Task: estimate the DFT-r2SCAN result for the (001) face of orthorhombic barium lead fluoride Ba2PbF6 (space group Immm, No. 71) (12.8 Å thick film).
Answer: ionization energy 5.5 eV

Q: What does rVV10 give for a nanosheet of monoclinic manganese vanadium sulfide MnV2S6 (space group C2/m, No. 12) (thickness 1 layer) (remark: doubtful)?
A: The average nearest-neighbor distance is 2.323 Å, the distance between the outermost atomic planes is 2.967 Å, the cell length a is 3.225 Å and the b-axis lattice constant is 16.68 Å.

Task: estimate the mTASK result for tetragonal Mg3Y2Sc intermetallic (space group P4/mmm, No. 123).
Answer: computed energy gap 0.0 eV

Task: estimate the DFT-r2SCAN result for tetragonal HfPd9Bi2 intermetallic (space group P4/mmm, No. 123).
Answer: N(E) within ~0.4 eV of E_F 0.456 states/eV per atom

Task: estimate the r²SCAN+rVV10 result for P substituting for O (site 3 of 4) in Ba4Zr3O10 (space group I4/mmm) (1 in 20) (remark: doubtful).
Answer: computed largest spacing between adjacent energy levels near the Fermi level 2.084 eV

Q: What does DFT-HSE06 give for monoclinic platinum silver oxide PtAgO2 (space group C2/m, No. 12) (remark: doubtful: it includes the strain energy of another functional's geometry)?
A: The formation energy is -0.3 eV atom⁻¹.

Task: estimate the DFT-r2SCAN result for a neutral Mg vacancy (site 1 of 3) in Mg5Ta3N8 (space group R-3m) (32-atom cell, from the pure elements).
Answer: formation enthalpy 3.4 eV

Q: What does DFT-PBEsol give for the (11-20) face of rhombohedral La2CoMnO6 (10.9 Å thick film)?
A: The computed energy gap is 0.0 eV.

Task: estimate the DFT-r2SCAN result for the (010) face of monoclinic yttrium iridium silicide Y2IrSi2 (space group C2/m, No. 12) (8.3 Å thick film).
Answer: work function Φ 3.9 eV

Q: What does DFT-r2SCAN give for tetragonal PdTl6 intermetallic (space group P4/mmm, No. 123) (remark: doubtful: the k-mesh, or the interpolation on it, may be too coarse)?
A: The cell length a is 4.753 Å and the lattice constant c is 8.650 Å.

Task: estimate the BEEF-vdW result for the (010) face of monoclinic Zr3C2O (space group C2/m, No. 12) (9.8 Å thick film).
Answer: work function Φ 3.1 eV

Task: estimate the DFT-HSE06 result for Pt incorporated on the Hg sublattice in wurtz-stannite Cu2HgSiS4 (substitution level 1/4).
Answer: computed largest spacing between adjacent energy levels near the Fermi level 0.681 eV and computed gap between the highest occupied and lowest unoccupied levels 0.652 eV